{"compound": "bare Mo(110) versus amorphous SiO2 with 4.1 OH per nm²", "system": "initial uptake of MoOCl4 after the inhibitor bis(dimethylamino)dimethylsilane (100 Pa; a layer with a one-molecule gap in each cell wherever it stays), precursor at 10 Pa", "method": "transition-state theory on rev-vdW-DF2//r2SCAN+rVV10 (no better than guessing on published processes)", "remark": "this method missed its lab check on sticking probabilities; first steps on ideal surfaces, not a film's selectivity; one patch of a glass that a learned potential made; the slab has a lower form; this approach missed its lab check on selectivity; uptake on Mo(110) is rough", "orders of magnitude by which uptake on Mo(110) is faster than on SiO2 at 250 °C": 7.3}